At the transition-state theory on r²SCAN+rVV10 (no better than guessing on published processes) level, the initial uptake of (cyclopentadienyl)tris(dimethylamido)hafnium after the inhibitor trichloro(propyl)silane (100 Pa; a layer with a one-molecule gap in each cell wherever it stays) on bare Cu(111) versus amorphous SiO2 with 4.1 OH per nm² (precursor at 10 Pa) (remark: this method missed its lab check on sticking probabilities; first steps on ideal surfaces, not a film's selectivity; one patch of a glass that a learned potential made; the slab has a lower form; this approach missed its lab check on selectivity; uptake on Cu(111) may be too high) shows a log10 of the Cu(111)/SiO2 uptake rate ratio at 150 °C of 0.0 and a log10 of the Cu(111)/SiO2 uptake rate ratio at 250 °C of 0.0.